Simulation summary

compound & space group & functional & occupation n_5p per Te atom & normalized first moment of the occupied Te 5p projected density of states about E_F [eV] & occupation n_2p per O atom & normalized first moment of the occupied O 2p projected density of states about E_F [eV] \\
\hline
K3FeTe2O9 & P-3m1 & r2SCAN+U & 1.3 & -5.86 & 5.1 & -2.35 \\